Simulation summary

r2SCAN+rVV10 run on N₂O on Si(110) terminated by one H atom per surface Si atom, coverage 0.80 per nm², intact (remark: at best metastable, as a reacted form is lower in r2SCAN+rVV10) finished: distortion energy of the surface on adsorption = 0.00 eV, distortion energy of the adsorbate, E_dist,ads = 0.00 eV, E_int between the deformed adsorbate and surface = -0.15 eV, Ec^nl contribution to E_ads = -0.09 eV, ΔZPE of adsorption = 0.01 eV, largest harmonic wavenumber of the adsorbed species = 2336 1/cm
r2SCAN+rVV10 run on SiMe4 adsorbed on bare Ir(111), coverage 0.98 per nm², intact finished: distortion energy of the surface on adsorption = 0.00 eV, distortion energy of the adsorbate, E_dist,ads = 0.02 eV, E_int between the deformed adsorbate and surface = -0.59 eV, Ec^nl contribution to E_ads = -0.44 eV
r2SCAN+rVV10 run on NO adsorbed on a free-standing hexagonal BN monolayer, coverage 0.74 per nm², intact finished: distortion energy of the surface on adsorption = 0.00 eV, distortion energy of the adsorbate, E_dist,ads = 0.00 eV, E_int between the deformed adsorbate and surface = -0.15 eV, Ec^nl contribution to E_ads = -0.08 eV, ΔZPE of adsorption = 0.02 eV, largest harmonic wavenumber of the adsorbed species = 1924 1/cm
r2SCAN+rVV10 run on Hf(NEtMe)4 adsorbed on bare monoclinic HfO2(-111), coverage 0.76 per nm², intact finished: distortion energy of the surface on adsorption = 1.44 eV, distortion energy of the adsorbate, E_dist,ads = 2.79 eV, E_int between the deformed adsorbate and surface = -7.98 eV, Ec^nl contribution to E_ads = -1.36 eV
r2SCAN+rVV10 run on adsorbed TiI₄ on the distorted bare c-TaN(100) surface, coverage 0.65 per nm², intact (remark: distant slab atoms move, so it may depend on the cell's size; the thin slab distorts; the surface is metastable, as it has a lower form) finished: distortion energy of the surface on adsorption = 1.50 eV, distortion energy of the adsorbate, E_dist,ads = 3.08 eV, E_int between the deformed adsorbate and surface = -10.01 eV, Ec^nl contribution to E_ads = -1.06 eV, ΔZPE of adsorption = 0.02 eV, largest harmonic wavenumber of the adsorbed species = 239 1/cm
r2SCAN+rVV10 run on CF₃COOH adsorbed on the clean NiSi(010) surface, indexed in the Pnma setting with b shortest, coverage 0.89 per nm², intact (remark: the thin slab distorts; the surface is metastable, as it has a lower form; at best metastable, as a reacted form is lower in r2SCAN+rVV10) finished: distortion energy of the surface on adsorption = 0.26 eV, distortion energy of the adsorbate, E_dist,ads = 3.06 eV, E_int between the deformed adsorbate and surface = -5.68 eV, Ec^nl contribution to E_ads = -0.38 eV
r2SCAN+rVV10 run on SiMe2Cl2 adsorbed on bare α-Al2O3(0001), coverage 0.73 per nm², intact (remark: at best metastable, as a reacted form is lower in r2SCAN+rVV10) finished: distortion energy of the surface on adsorption = 0.24 eV, distortion energy of the adsorbate, E_dist,ads = 0.09 eV, E_int between the deformed adsorbate and surface = -1.41 eV, Ec^nl contribution to E_ads = -0.35 eV
r2SCAN+rVV10 run on dicobalt hexacarbonyl tert-butylacetylene adsorbed on bare Mo(110), coverage 0.65 per nm², intact (remark: partly dissociated, with a bond stretched by over 18%) finished: distortion energy of the surface on adsorption = 1.69 eV, distortion energy of the adsorbate, E_dist,ads = 10.64 eV, E_int between the deformed adsorbate and surface = -21.55 eV, Ec^nl contribution to E_ads = -1.61 eV
r2SCAN+rVV10 run on Hf(NEtMe)4 adsorbed on fluorinated wurtzite ZnO(10-10), with 11.9 F per nm², coverage 0.50 per nm², intact (remark: the surface is metastable, as it has a lower form; a bond of the surface opens) finished: distortion energy of the surface on adsorption = 2.11 eV, distortion energy of the adsorbate, E_dist,ads = 1.53 eV, E_int between the deformed adsorbate and surface = -6.61 eV, Ec^nl contribution to E_ads = -1.00 eV
r2SCAN+rVV10 run on Al(NMe2)3 adsorbed on bare Cu(111), coverage 0.67 per nm², intact finished: distortion energy of the surface on adsorption = 0.23 eV, distortion energy of the adsorbate, E_dist,ads = 1.52 eV, E_int between the deformed adsorbate and surface = -3.84 eV, Ec^nl contribution to E_ads = -0.91 eV
r2SCAN+rVV10 run on CF₂ on the unpassivated, Ti-terminated (111) surface of TiN, coverage 1.08 per nm², intact (remark: the slab's magnetism is unchecked; the slab's magnetism is probably much exaggerated; at best metastable, as a reacted form is lower in r2SCAN+rVV10) finished: distortion energy of the surface on adsorption = 0.06 eV, distortion energy of the adsorbate, E_dist,ads = 0.64 eV, E_int between the deformed adsorbate and surface = -4.15 eV, Ec^nl contribution to E_ads = -0.21 eV, ΔZPE of adsorption = 0.03 eV, largest harmonic wavenumber of the adsorbed species = 804 1/cm
r2SCAN+rVV10 run on GeF4 adsorbed on α-cristobalite SiO2(101) with 4.9 single silanols per nm², coverage 0.61 per nm², intact (remark: at best metastable, as a reacted form is lower in r2SCAN+rVV10) finished: distortion energy of the surface on adsorption = 0.19 eV, distortion energy of the adsorbate, E_dist,ads = 0.57 eV, E_int between the deformed adsorbate and surface = -1.40 eV, Ec^nl contribution to E_ads = -0.17 eV, ΔZPE of adsorption = 0.03 eV, largest harmonic wavenumber of the adsorbed species = 763 1/cm
r2SCAN+rVV10 run on GaEt3 adsorbed on bare C54-TiSi2(001), coverage 0.64 per nm², intact (remark: the thin slab distorts; the surface is metastable, as it has a lower form; at best metastable, as a reacted form is lower in r2SCAN+rVV10) finished: distortion energy of the surface on adsorption = 0.24 eV, distortion energy of the adsorbate, E_dist,ads = 1.17 eV, E_int between the deformed adsorbate and surface = -3.48 eV, Ec^nl contribution to E_ads = -0.68 eV
r2SCAN+rVV10 run on aniline adsorbed on 4H-SiC(0001), with one OH on each top Si atom, coverage 1.02 per nm², intact (remark: an idealized termination) finished: distortion energy of the surface on adsorption = 0.17 eV, distortion energy of the adsorbate, E_dist,ads = 0.04 eV, E_int between the deformed adsorbate and surface = -0.85 eV, Ec^nl contribution to E_ads = -0.37 eV
r2SCAN+rVV10 run on atomic Cl adsorbed on a free monolayer of MoS2, with one top S in 16 missing, coverage 0.72 per nm² finished: distortion energy of the surface on adsorption = 0.34 eV, E_int between the deformed adsorbate and surface = -3.63 eV, Ec^nl contribution to E_ads = -0.23 eV, ΔZPE of adsorption = 0.04 eV, largest harmonic wavenumber of the adsorbed species = 317 1/cm
r2SCAN+rVV10 run on TiCl₄ on the bare NiO(100) surface, coverage 0.73 per nm², intact (remark: no Hubbard U) finished: distortion energy of the surface on adsorption = 0.82 eV, distortion energy of the adsorbate, E_dist,ads = 2.78 eV, E_int between the deformed adsorbate and surface = -6.43 eV, Ec^nl contribution to E_ads = -0.65 eV, ΔZPE of adsorption = 0.04 eV, largest harmonic wavenumber of the adsorbed species = 693 1/cm
r2SCAN+rVV10 run on OH adsorbed on fluorinated β-Ga2O3(010), with 2.9 terminal F and 8.7 bridging F per nm², coverage 0.73 per nm², intact (remark: the surface is metastable, as it has a lower form) finished: distortion energy of the surface on adsorption = 0.30 eV, distortion energy of the adsorbate, E_dist,ads = 0.06 eV, E_int between the deformed adsorbate and surface = -1.83 eV, Ec^nl contribution to E_ads = -0.10 eV, ΔZPE of adsorption = 0.10 eV, largest harmonic wavenumber of the adsorbed species = 2769 1/cm
r2SCAN+rVV10 run on O₂ adsorbed on the clean W(110) surface, coverage 0.88 per nm², intact (remark: at best metastable, as a reacted form is lower in r2SCAN+rVV10) finished: distortion energy of the surface on adsorption = 0.43 eV, distortion energy of the adsorbate, E_dist,ads = 0.15 eV, E_int between the deformed adsorbate and surface = -1.97 eV, Ec^nl contribution to E_ads = -0.11 eV, ΔZPE of adsorption = 0.05 eV, largest harmonic wavenumber of the adsorbed species = 1277 1/cm
r2SCAN+rVV10 run on WOCl4 adsorbed on hydroxylated monoclinic ZrO2(-111), with 4.5 bridging OH per nm², coverage 0.75 per nm², intact (remark: a bond of the surface opens) finished: distortion energy of the surface on adsorption = 2.05 eV, distortion energy of the adsorbate, E_dist,ads = 3.65 eV, E_int between the deformed adsorbate and surface = -8.28 eV, Ec^nl contribution to E_ads = -0.62 eV, ΔZPE of adsorption = 0.03 eV, largest harmonic wavenumber of the adsorbed species = 983 1/cm
r2SCAN+rVV10 run on CH₂ on the bare RuAl(110) surface, coverage 1.00 per nm², intact finished: distortion energy of the surface on adsorption = 0.11 eV, distortion energy of the adsorbate, E_dist,ads = 0.39 eV, E_int between the deformed adsorbate and surface = -4.88 eV, Ec^nl contribution to E_ads = -0.15 eV, ΔZPE of adsorption = 0.16 eV, largest harmonic wavenumber of the adsorbed species = 3002 1/cm
r2SCAN+rVV10 run on BH3 adsorbed on bare CoSi2(111), ending in a Si-Co-Si trilayer, coverage 0.91 per nm², intact finished: distortion energy of the surface on adsorption = 0.21 eV, distortion energy of the adsorbate, E_dist,ads = 1.39 eV, E_int between the deformed adsorbate and surface = -3.27 eV, Ec^nl contribution to E_ads = -0.16 eV, ΔZPE of adsorption = 0.05 eV, largest harmonic wavenumber of the adsorbed species = 2597 1/cm
r2SCAN+rVV10 run on EtSH adsorbed on amorphous Si3N4 with 4.3 NH2 and 4.3 NH per nm², coverage 0.86 per nm², intact (remark: one small patch, and a learned potential made the glass; the surface is metastable, as it has a lower form) finished: distortion energy of the surface on adsorption = 0.03 eV, distortion energy of the adsorbate, E_dist,ads = 0.02 eV, E_int between the deformed adsorbate and surface = -0.72 eV, Ec^nl contribution to E_ads = -0.29 eV
r2SCAN+rVV10 run on SiMe2(NMe2)2 adsorbed on amorphous InGaZnO4 with 6.9 OH per nm², coverage 0.86 per nm², intact (remark: one small patch, and a learned potential made the glass; the surface is metastable, as it has a lower form; a bond of the surface opens) finished: distortion energy of the surface on adsorption = 1.10 eV, distortion energy of the adsorbate, E_dist,ads = 0.49 eV, E_int between the deformed adsorbate and surface = -2.87 eV, Ec^nl contribution to E_ads = -0.53 eV
r2SCAN+rVV10 run on F adatom on clean MgO(100), coverage 0.71 per nm² finished: distortion energy of the surface on adsorption = 0.76 eV, E_int between the deformed adsorbate and surface = -2.75 eV, Ec^nl contribution to E_ads = -0.06 eV, ΔZPE of adsorption = 0.03 eV, largest harmonic wavenumber of the adsorbed species = 393 1/cm
r2SCAN+rVV10 run on BMe3 adsorbed on bare Co(0001), coverage 1.19 per nm², intact finished: distortion energy of the surface on adsorption = 0.21 eV, distortion energy of the adsorbate, E_dist,ads = 0.97 eV, E_int between the deformed adsorbate and surface = -1.94 eV, Ec^nl contribution to E_ads = -0.53 eV
r2SCAN+rVV10 run on ZnEt2 adsorbed on GaN(0001), with OH on three in four of the top Ga atoms and H2O on the rest, coverage 0.95 per nm², intact (remark: the slab has an unscreened polarization field; the surface is metastable, as it has a lower form) finished: distortion energy of the surface on adsorption = 0.53 eV, distortion energy of the adsorbate, E_dist,ads = 0.82 eV, E_int between the deformed adsorbate and surface = -2.01 eV, Ec^nl contribution to E_ads = -0.41 eV
r2SCAN+rVV10 run on C2H6 adsorbed on bare Rh(111), coverage 1.01 per nm², intact finished: distortion energy of the surface on adsorption = 0.00 eV, distortion energy of the adsorbate, E_dist,ads = 0.02 eV, E_int between the deformed adsorbate and surface = -0.42 eV, Ec^nl contribution to E_ads = -0.25 eV
r2SCAN+rVV10 run on NH₃ adsorbed on bare tetragonal SrTiO₃(001) with TiO₂ termination, coverage 0.83 per nm², intact (remark: the real surface's reconstruction is left out) finished: distortion energy of the surface on adsorption = 0.13 eV, distortion energy of the adsorbate, E_dist,ads = 0.01 eV, E_int between the deformed adsorbate and surface = -1.37 eV, Ec^nl contribution to E_ads = -0.12 eV, ΔZPE of adsorption = 0.11 eV, largest harmonic wavenumber of the adsorbed species = 3600 1/cm
r2SCAN+rVV10 run on Hf(NMe2)4 adsorbed on bare anatase TiO2(101), coverage 0.52 per nm², intact (remark: partly dissociated, with a bond stretched by over 18%) finished: distortion energy of the surface on adsorption = 2.72 eV, distortion energy of the adsorbate, E_dist,ads = 4.12 eV, E_int between the deformed adsorbate and surface = -10.47 eV, Ec^nl contribution to E_ads = -1.16 eV
r2SCAN+rVV10 run on NH on Ru(0001) precovered with 0.25 ML O in hcp sites, (2×2) cell, coverage 0.99 per nm², intact finished: distortion energy of the surface on adsorption = 0.25 eV, distortion energy of the adsorbate, E_dist,ads = 0.01 eV, E_int between the deformed adsorbate and surface = -4.98 eV, Ec^nl contribution to E_ads = -0.17 eV, ΔZPE of adsorption = 0.19 eV, largest harmonic wavenumber of the adsorbed species = 3463 1/cm
r2SCAN+rVV10 run on EtSH adsorbed on diamond(100)-(2×1), with one H on each dimer atom, coverage 0.99 per nm², intact finished: distortion energy of the surface on adsorption = 0.00 eV, distortion energy of the adsorbate, E_dist,ads = 0.00 eV, E_int between the deformed adsorbate and surface = -0.33 eV, Ec^nl contribution to E_ads = -0.24 eV
r2SCAN+rVV10 run on Hf(NMe2)4 adsorbed on bare RuO2(110), coverage 0.85 per nm², intact (remark: partly dissociated, with a bond stretched by over 18%; the slab's magnetism is unchecked; the slab's magnetism is probably much exaggerated; at best metastable, as a reacted form is lower in r2SCAN+rVV10) finished: distortion energy of the surface on adsorption = 1.60 eV, distortion energy of the adsorbate, E_dist,ads = 5.13 eV, E_int between the deformed adsorbate and surface = -11.50 eV, Ec^nl contribution to E_ads = -1.38 eV